Calculated properties

According to PBEsol, Ba₃CaCo₂N₂Na₂ [Fmmm] (remark: doubtful: the cell and its end members may not have kept one structure) has an enthalpy of mixing ΔH_mix from the P4/mmm end members Ba₂CoNaN and Ca₂CoNaN of 29.33 meV/atom.
At the r2SCAN-L level, BaCaCoNNa [Imma] (remark: doubtful: it includes the strain energy of another functional's geometry) shows an enthalpy of mixing ΔH_mix from the P4/mmm end members Ba₂CoNaN and Ca₂CoNaN of 51.93 meV/atom.